r2SCAN+rVV10 predicts that Ga2 Li1 Na1 Te4 [I-4] has a density of 4.45 g/cm³, an energy above competing phases of 31 meV/atom and a cohesive energy of 3.04 eV/atom. r²SCAN gives Bi1 S3 Sb1 [R3m] a volume of 26 Å³/atom. r²SCAN predicts that Ag2 La1 Y1 [P4/mmm] has an energy of formation of -0.3 eV/atom. HSE06 gives Br3 Cl1 Nb2 O2 [P1] a calculated least direct gap of 1.97 eV. r²SCAN predicts that BaO4H2 [Pccn] has an electronic permittivity of 2.86, a lowest optical vibration at Γ of 30 cm⁻¹ and a highest vibration at Γ, with the longitudinal shift of 2659 cm⁻¹. HSE06+D3 predicts that K1 Na1 Te1 [Pnma] has a calculated band gap of 3.1 eV. PBE gives As1 Pt3 Sr1 [P4mm] a volume of 20 Å³/atom. r²SCAN gives As1 I1 Se1 [Pmn2_1] a calculated band gap of 1.2 eV. r2SCAN+rVV10 gives NaWO3(OH)·H2O [P2_1] an energy of formation of -1.8 eV/atom. r²SCAN gives Au2 Mg1 Y1 [Fm-3m] an energy of formation of -0.8 eV/atom. r2SCAN+rVV10 gives Cs2GeTe3 [C2/m] a net moment of 0.0 μB/atom. r2SCAN+rVV10 predicts that F3 H2 N1 Zn2 [P222_1] has a bulk modulus of 24 GPa. r²SCAN gives As1 Ge1 O6 Sb1 [P312] a mean electron mass of 0.52 m_e. r2SCAN+D4 gives Hf2 S3 Se3 [Pm] a volume of 22 Å³/atom. r2SCAN+rVV10 predicts that TiSnTe [P4/nmm] has a calculated band gap of 0.0 eV. r²SCAN gives K2CuAs [Cmcm] a density of 3.23 g/cm³ and an energy above competing phases of -25 meV/atom. r2SCAN+rVV10 predicts that B1 Cl1 S1 [P2_1/c] has a density of 2.50 g/cm³, an energy above competing phases of 37 meV/atom and a cohesive energy of 4.31 eV/atom. r2SCAN+rVV10 gives Pt2 Se3 Tl1 [R-3m] (remark: without LO-TO splitting) a top optical phonon of 223 cm-1. r2SCAN+rVV10 predicts that Y2PdTe2 [P-4m2] has a density of 6.97 g/cm³, a cohesive energy of 4.88 eV/atom and a states at Fermi level of 0.513 per eV per atom. derived from a calculation of effective masses (r2SCAN on HSE06+D3's structure, without spin-orbit coupling) gives bismuth sulfoiodide (BiSI) [P3m1] a mean hole mass within the layers in r2SCAN of 0.77 mₑ. r²SCAN predicts that Ba2 Cs1 O10 Ta3 [P4/mmm] has a static permittivity of 28. r²SCAN gives Ni4 Si1 Sr1 [P-6m2] a calculated band gap of 0.0 eV. PBEsol gives Al5 Ru1 Th3 [P-62m] a density of 8.01 g/cm³ and a states at Fermi level of 0.66 per eV per atom. r²SCAN gives beryllium titanate (BeTiO3) [Pmc2_1] a static permittivity of 11. r2SCAN, of the electrons alone, at long wavelengths predicts that lithium zinc antimonide (LiZnSb) [F-43m] has a refractive index of 3.850 and a birefringence of 0.000. r2SCAN+rVV10 gives Pd1 Se1 Sn1 [P2_13] a density of 8.07 g/cm³, a cohesive energy of 4.07 eV/atom and a states at Fermi level of 0.115 per eV per atom. PBEsol predicts that beta1-trinickel silicide has a phonon-limited resistivity at 300 K along the best direction of 36.41 μΩ cm, a ratio of the highest to the lowest resistivity by direction of 1.00, a phonon-limited resistivity at 77 K by Ziman's formula of 5.11 μΩ cm, a rise of the phonon-limited resistivity with temperature at 300 K of 0.37 % per K, a Drude lifetime of the electrons at 300 K of 40.5 fs and a plasma energy in PBEsol of 1.82 eV. r2SCAN+rVV10, for the best-conducting or the mean polarisation predicts that B3 Cl1 Hf2 [P-3m1] has an energy of the lowest plasmon for the best-conducting or the mean polarisation of 22.87 eV. r²SCAN predicts that Be5 F28 Lu6 [I-4m2] has a net moment of 0.0 μB/atom. r²SCAN gives Mo2 S6 Ta1 [P3m1] a volume of 19 Å³/atom. HSE06 predicts that Ba3 Ge1 O1 [P6_3/m] has a net moment of 0.0 μB/atom. r²SCAN gives Bi1 La1 Pd1 [P6_3mc] a volume of 26 Å³/atom.